Calculations on Fr2MnI2Cl4 [No. 139] (biaxially strained by +0.5% in the (001) plane) with DFT-r2SCAN yield a magnetization M of 0.33 μB/atom.

With DFT-r2SCAN, we obtain for Ta2NbN3 [No. 194] a phonon-limited basal-plane resistivity at 300 K of 21.13 μΩ cm, a 300 K lattice-scattering resistivity along c of 30.35 μΩ cm, an EPC constant λ of 0.406 and an electron MFP at 300 K of 8.017 nm.

Calculations on Zn3Cu [No. 139] (fixed Au3Cu cell) with DFT-r2SCAN yield a calculated band gap of 0.00 eV.

Calculations on Li5InO4 [P2/m] with G0W0+BSE yield an electron–hole binding energy of the lowest direct excitonic state of 0.809 eV, an energy of the first bright exciton of 5.044 eV and a refractive index at 589 nm including excitonic effects of 1.843.

With SevenNet-0 (machine-learned potential), we obtain for o-MAX TiMo2AlC2 a softest optical mode frequency at q = 0 (negative if unstable) of 39.45 cm^-1.

With DFT (LDA), we obtain for AgCu2 [I4/mcm] an E_form of 0.43 eV atom⁻¹.

With RPA@r2SCAN, we obtain for TaRuAs [F-43m] an E_form of -0.48 eV atom⁻¹.

With DFT-PBEsol, we obtain for Mg2HfGeSe6 [No. 146] an E_form of -0.85 eV atom⁻¹.

Calculations on NiC2N2SeS [Cm] with AM05+U+SOC yield a magnetization M of 0.28 μB/atom.

With DFT-PBEsol, we obtain for CdBe3S3Se [No. 25] (remark: without LO-TO splitting) a highest optical phonon frequency at Γ of 610 cm^-1.

Calculations on Pt2BrCl5I2 [Cm] with r2SCAN+D3(BJ) (remark: doubtful) yield a hole effective mass mh* harmonically averaged over directions of 2.015 m_0, a G_Hill of 11.95 GPa, a VRH Young's modulus of 31.34 GPa, a highest Γ-point phonon frequency of the simulation cell of 328.8 cm^-1, a ΔE_mix vs. C2/m PtCl3I and C2/m PtBr3I of -6.132 meV atom⁻¹ and a Poisson's ratio (Voigt–Reuss–Hill average) of 0.311.

With DFT-HSE06, we obtain for La2NiGa3 [No. 25] an electronic density of states near the Fermi level (within about 0.2 eV) of 0.512 states/eV per atom.

Calculations on Ga2PN [No. 123] with DFT-PBEsol (remark: doubtful: the cell and its end members may not have kept one structure) yield a ΔE_mix vs. Fm-3m GaN and Fm-3m GaP of 399.4 meV atom⁻¹.

Calculations on Au2TiF6 [No. 162] with MS2 yield a volume of 13.7 Å^3/atom.

With MACE-MPA-0 (machine-learned potential), we obtain for CdMnTe2 [No. 25] (fixed CdZnTe2 cell) a softest optical mode frequency at q = 0 (negative if unstable) of 21.44 cm^-1.

With BEEF-vdW, we obtain for NaZnSb [F-43m] (remark: without LO-TO splitting) a highest optical phonon frequency at Γ of 203 cm^-1.